First-principles data

Q: What does mBJ give for Be4IrAl (space group F-43m, #216)?
A: The mean electron effective mass is 0.22 m_e.

Q: What does r²SCAN give for BSiGeAs (space group I212121) (1 + 1 superlattice) (remark: doubtful: the gap is so narrow that the bands may be inverted)?
A: The mean electron effective mass is 0.29 m_e.

Q: What does rSCAN give for Li3AgH4Se2S2 (space group P2) (2 + 2 superlattice)?
A: The mean electron effective mass is 0.41 m_e.

Task: estimate the mBJ result for Cs3Rb3TeSe5 (space group P31m, #157) (superlattice with a 1 + 1 repeat) (remark: doubtful).
Answer: mean electron effective mass 0.43 m_e

Task: estimate the GGA-PBEsol result for Ag2AlFeCl6I2 (space group P1) (1 + 1 superlattice).
Answer: mean electron effective mass 3.54 m_e

Task: estimate the GGA-PBEsol result for LiNbRuPb (space group F-43m, #216).
Answer: mean electron effective mass 0.41 m_e

Q: What does GGA-PBEsol give for BaSrO4 (space group P-1, #2) (superlattice with a 2 + 2 repeat)?
A: The mean electron effective mass is 0.85 m_e.

Q: What does DFT-LDA give for Ag2ScAlO4 (space group P2/m, #10) (superlattice with a 3 + 3 repeat)?
A: The mean electron effective mass is 0.52 m_e.